DFT results

## wurtzite GaN, As–Fe defect pair (As_N–Fe_Ga), charge +2, spin 5/2, about Cs symmetry, nucleus: Ga with 4 N at 1.95 to 1.96 Å, 5.81 Å from the atom with the most spin
DD-PBE0 on HSE06 geometries results
remark: a state with opposed spins is lower; not HSE06's ground state
quadrupole coupling eQVzz/h of ⁶⁹Ga: 3.95 MHz
net spin on the atom (in its Voronoi cell): -0.001 electrons

## β-Ga2O3, C–Ca defect pair (C_O–Ca_Ga), charge 0, spin 1/2, on the O site with 3 Ga at a mean 1.91 Å and the Ga site with 6 O at a mean 2.00 Å, about C1 symmetry, nucleus: Ga with 5 O at 1.99 to 2.08 Å and 1 C at 2.06 Å, 2.06 Å from the atom with the most spin
PBEsol on HSE06 geometries results
quadrupole coupling eQVzz/h of ⁶⁹Ga: -25.1 MHz
net spin on the atom (in its Voronoi cell): 0.009 electrons